Task: estimate the r2SCAN result for Zr₃Cu₄Si₂ in P6̄2m.
Answer: absorption of a small sphere in water (400 to 700 nm) 13 μm²/μm³ and absorption of a small sphere in water (700 to 1350 nm) 4.4 μm²/μm³

Q: What does HSE06 give for KCaZnBr₅ in C2/c?
A: The computed least direct gap is 5.08 eV, the computed band gap with spin-orbit coupling is 4.96 eV and the computed least direct gap with spin-orbit coupling is 4.96 eV.

Q: What does r2SCAN give for Sc₆Au₂CO in Fm3̄m?
A: The formation energy is -1.2 eV per atom.

Q: What does r2SCAN give for SrSn₅ in Immm?
A: The mean Bader charge (Sr) is 1.38 e and the mean Bader charge (Sn) is -0.28 e.

Q: What does r2SCAN+rVV10 give for LaGaSb2 in P6/mmm?
A: The states at the Fermi level per eV per atom of its element (La 5d) is 0.088, the states at the Fermi level per eV per atom of its element (La 4f) is 0.050, the states at the Fermi level per eV per atom of its element (Ga 4s) is 0.044, the states at the Fermi level per eV per atom of its element (Ga 4p) is 0.17, the states at the Fermi level per eV per atom of its element (Sb 5s) is 0.021 and the states at the Fermi level per eV per atom of its element (Sb 5p) is 0.27.

Task: estimate the r2SCAN result for VWNiIr in Pmmm.
Answer: elastic constant (C11) 362 GPa, elastic constant (C12) 272 GPa, elastic constant (C13) 202 GPa, elastic constant (C22) 403 GPa, elastic constant (C23) 213 GPa and elastic constant (C33) 489 GPa

Task: estimate the r2SCAN result for Bi₆O₈S in R3̄.
Answer: quadrupole coupling size (S) 2.57 MHz and highest NQR line (S) 1.29 MHz

Task: estimate the r2SCAN result for MnRu₃ in P6₃/mmc.
Answer: net magnetic moment 0.3 μB per atom

Task: estimate the r2SCAN result for Ca₄Rh₃ in C2/c.
Answer: volume 24 Å³ per atom

Q: What does r2SCAN give for La₂Ag₃In₄Ga in P4̄m2?
A: The electrons per atom (filled shells, La 5d) is 2.1, the band centre from the Fermi level (filled shells, La 5d) is -1.84 eV, the electrons per atom (filled shells, La 4f) is 0.1, the band centre from the Fermi level (filled shells, La 4f) is -1.29 eV, the electrons per atom (filled shells, Ag 4d) is 9.7 and the band centre from the Fermi level (filled shells, Ag 4d) is -5.19 eV.

Q: What does r2SCAN give for Y₃Hf₃Rh₉Si₂ in P6̄2m?
A: The shear modulus is 75.7 GPa, the Young's modulus is 198 GPa, the Poisson ratio is 0.31, the density is 10.2 g/cm³, the hydrostatic bulk modulus is 171 GPa and the universal anisotropy index is 0.03.

Task: estimate the r2SCAN result for La₅Sc₄Ag₄ in I4/m.
Answer: field gradient Vzz (Sc) 2.19 ×10²¹ V/m², field gradient's asymmetry (Sc) 0.23, quadrupole coupling size (Sc) 11.6 MHz, highest NQR line (Sc) 2.48 MHz, field gradient Vzz (Ag) -8.98 ×10²¹ V/m² and field gradient's asymmetry (Ag) 0.93

Task: estimate the r2SCAN result for Ag₃Au₆Ga in P2₁/m.
Answer: computed band gap with spin-orbit coupling 0.00 eV

Task: estimate the r2SCAN+rVV10 result for BaPdScSe₃ in Pnma.
Answer: mean Bader basin volume (Ba) 26.2 Å³, mean Bader basin volume (Pd) 18.7 Å³, mean Bader basin volume (Sc) 10.9 Å³ and mean Bader basin volume (Se) 31.0 Å³

Task: estimate the HSE06 result for C22H4F8O2 in P-1.
Answer: computed least direct gap 2.73 eV and computed band gap with spin-orbit coupling 2.54 eV

Task: estimate the r2SCAN+rVV10 shifted to the HSE06 gap result for AgAtCl₂ in C2/m.
Answer: refractive index at 589 nm (along b) 2.08, refractive index at 589 nm (at 30° from a) 2.25 and refractive index at 589 nm (at 31° from c) 3.20